Calculated properties

TASK run on rhombohedral CBrAs (space group #160) finished: hole effective mass (harmonic mean over directions) = 1.685 m0
PBEsol run on B2 lead(II) selenide (remark: doubtful) finished: density of electronic states g(E) within roughly 0.2 eV on either side of the Fermi level = 0.498 states/eV per atom
r2SCAN run on MgGa2Te4 (space group Ama2) finished: cell parameter a = 8.700 angstrom, lattice parameter b = 8.727 angstrom, lattice parameter c = 12.06 angstrom, crystallographic density D_x = 4.890 g/cm^3, mean nearest-neighbour (NN) spacing = 2.640 angstrom
evGW0@r²SCAN run on monoclinic C6H8N2 (space group #14), at p = 1.5 GPa finished: computed E_g = 5.39 eV
r2SCAN run on CsRb2BiO4 (space group I-42m) finished: V/N = 24.9 Å^3/atom
r²SCAN+rVV10 run on alpha-carbon monoxide finished: Voigt-Reuss-Hill Poisson ratio ν_VRH = 0.323
PBEsol run on tetragonal Rh2CoIn (space group #139) finished: compression modulus = 199 GPa
N12 run on orthorhombic Ta5Ga6 (space group #65) finished: V/N = 15.9 Å^3/atom